Computed values

- a-InGaZnO4 obtained at a quenching rate of 270 K ps⁻¹, Zn atom (bonded to 4 O; 3.83 Å from the defect) at an O vacancy holding one H (charge -1; as H on metal; the missing O was bonded to 2 In and 2 Ga; nearest metals Ga at 1.8 Å, Ga at 2.3 Å, In at 2.5 Å, Zn at 3.4 Å and In at 3.5 Å): HSE06 on r²SCAN geometries (remark: such values missed their lab check; a learned potential made the glass; the structure isn't a minimum in HSE06; it may ionize in a larger cell; metals trap two of the electrons, and in HSE06 such forms are almost never as stable as charge +1; includes a lasting rearrangement of the glass) ⁶⁷Zn C_Q 17.8 MHz